First-principles data

compound & symmetry & system & functional & computed band-gap energy [eV] \\
\hline
Li$_2$MgPd$_3$In$_2$ & Immm, no. 71 & no spin & r2SCAN+rVV10 & 0.0 \\